DFT results

Calculations on Na3CeSn2S6 (C2/m) with r²SCAN yield a ΔHf of -1.2 eV per atom.
Calculations on Ba6Y3Cu9O20 (Pmmm) with r²SCAN yield a ΔHf of -2.1 eV per atom.
With r²SCAN, we obtain for Cd2GeP4 (Pnma) a ΔHf of -0.2 eV per atom.
With r2SCAN+U, we obtain for In2VF6 (P2_1/c) a ΔHf of -2.6 eV per atom.
Calculations on HfZrNi (Fmmm) with r²SCAN yield a ΔHf of -0.3 eV per atom.
Calculations on Cs2ScTe3O12 (R-3m) with r²SCAN yield a ΔHf of -1.6 eV per atom.
Calculations on NaCaBiCl6 (P-31c) with r2SCAN+rVV10 yield a ΔHf of -2.0 eV per atom.
With r²SCAN, we obtain for PtGaS (P2_1) a ΔHf of -0.6 eV per atom.
With r²SCAN, we obtain for Y2AlSi3 (Fmmm) a ΔHf of -0.6 eV per atom.
With r²SCAN, we obtain for Pd6AuZn5 (Immm) a ΔHf of -0.5 eV per atom.
Calculations on ScPtCuAu (I-4m2) with r²SCAN yield a ΔHf of -0.7 eV per atom.
With r2SCAN+rVV10, we obtain for RbAc2PaS6 (R3) a ΔHf of -2.1 eV per atom.